Simulation summary

Ga<sub>6</sub>B (space group P6<sub>3</sub>/mcm) / DFT (r2SCAN) / ΔE<sub>f</sub> 0.3 eV per atom
Pd<sub>2</sub>TiO<sub>6</sub> (space group P2/m), (101) surface / DFT (r2SCAN) (remark: may be polar) / specific surface energy 1.5 J/m2
FeTa<sub>2</sub>Te<sub>6</sub> (space group C2/m) / r2SCAN+rVV10 / average volume per atom 27 Å³/atom
TaSe (space group P2<sub>1</sub>/m) / r2SCAN+rVV10 / ΔE<sub>f</sub> -0.7 eV per atom
Ti<sub>2</sub>B<sub>2</sub>O<sub>7</sub> (space group C2/m) / DFT (r2SCAN) / average volume per atom 9 Å³/atom
CaFeO<sub>2</sub> (space group C2/m) / r2SCAN+U / net magnetization 0.0 μB/atom
ThMnAlGe (space group Cmcm) / DFT (r2SCAN) / maximum local moment m<sub>max</sub> 3.67 μB / saturation magnetic polarisation J<sub>s</sub> 0.00 T / absolute DOS spin polarization at E<sub>F</sub> 0.00 % / energy by which FM order is favored over the best competing order -21 meV per magnetic atom
FeScRuO5 (space group C2/m) / r2SCAN+U / mass density 5.11 g cm⁻³ / energy above the lowest-energy combination of other phases 49 meV per atom / Fermi-level density of states 0.08 per eV per atom